Computed values

MoReTe4 (space group P-6m2) was studied in LAK, where its calculated band gap equals 0.00 eV. Within DFT-HSE06, NiCo3Ge3Si (space group R3) (-2.4% biaxial strain in the (10-10) plane, other dimensions held) is found to have a calculated band gap of 0.00 eV. CrRu5 (space group Cmmm) was studied in DFT-PBEsol, where its calculated band gap equals 0.00 eV. Within DFT-PBEsol, BaSn2O3 (space group C2/c) (at 2 GPa) is found to have a calculated band gap of 1.07 eV. C14H14N4O6 (space group P-1) (at 6 GPa) was studied in rVV10, where its calculated band gap equals 1.84 eV. Within DFT (LDA), FeNi3S4 (space group P-43m) (+3% biaxial strain in the (001) plane) is found to have a calculated band gap of 0.00 eV. Ca2MgAu4Ga3 (space group P-4m2) was studied in rMS-RPBEl, where its calculated band gap equals 0.00 eV. Within DFT-HSE06, YbScRh2Te2 (space group P-4m2) (remark: 4f levels left out) is found to have a calculated band gap of 0.00 eV. ScTe (space group P63/mmc) (+1% biaxial strain in the (0001) plane) was studied in DFT-HSE06, where its calculated band gap equals 0.00 eV. Ga5As2Sb3 (space group I-4m2) (+2.4% uniaxial strain along [110]) was studied in GAM, where its calculated band gap equals 0.00 eV. Pb2MgZnSe4 (space group Pmmm) was studied in OFR2, where its calculated band gap equals 0.00 eV. MgHg2ZnTe4 (space group P-4m2) was studied in HSE12, where its calculated band gap equals 1.44 eV. Sr2Si3O8 (space group C2/m) was studied in DFT-HSE06, where its calculated band gap equals 5.55 eV. Hf2V3Rh (space group R-3m) (-0.5% biaxial strain in the (0001) plane) was studied in OFR2, where its calculated band gap equals 0.00 eV. Within DFT-HSE06, Cr2Ga2SeS5 (space group Cm) (spins alternating (001) planes) is found to have a calculated band gap of 2.11 eV. Sr3PbHf2O9 (space group P-3m1) was studied in DFT-r2SCAN, where its calculated band gap equals 3.75 eV. Zn4SbP3Br4 (space group Cm) (on the lattice of Zn4SbP3I4) was studied in r2SCAN+D3(BJ) (remark: doubtful: the gap is so narrow that the bands may be crossed or inverted), where its calculated band gap equals 0.14 eV. Sc3IrO6 (space group R-3) (+1% biaxial strain in the (0001) plane) was studied in r2SCAN0, where its calculated band gap equals 4.93 eV. MgZn3S2Se2 (space group R3m) was studied in DFT-HSE06, where its calculated band gap equals 2.67 eV. Within GFN1-xTB (tight binding), Si4Ge3Sn (space group Amm2) (remark: doubtful: the gap is so narrow that the bands may be crossed or inverted) is found to have a calculated band gap of 0.05 eV. ZnWS4 (space group C2/c) was studied in DFT-HSE06, where its calculated band gap equals 0.47 eV. Within evGW0@r2SCAN, Rb2CaMgSb2 (space group P-4m2) (+1% uniaxial strain along [001]) is found to have a calculated band gap of 2.19 eV. Within DFT-PBEsol, In2Al5P5Sb2 (space group R3m) (-3% uniaxial strain along [11-20]) is found to have a calculated band gap of 0.00 eV. Within DFT-r2SCAN, Cu2Ga2Sn (space group P-3m1) (on the lattice of Rh2Ga2Sn) is found to have a calculated band gap of 0.00 eV.